Simulation summary

compound	symmetry	system	method	result
NaLi2N3C3O3	Cm, #8	-	GGA-PBE	E_f -1.0 eV/atom
hexagonal MoP (11-20) surface	-	8.0 Å film	GGA-PBEsol	surface energy γ 2.8 J m-2
MgHf2O5 (0 0 1) surface	Cmcm, #63	15.7 Å film	GGA-PBE	surface energy γ 1.6 J m-2
TaWMoS6	Cm, #8	-	PBE+D3(BJ)	calculated band gap 0.0 eV